DFT results

Li<sub>2</sub>CrOBr<sub>5</sub> (#8)
functional: HSE06
volume: 28 Å³ per atom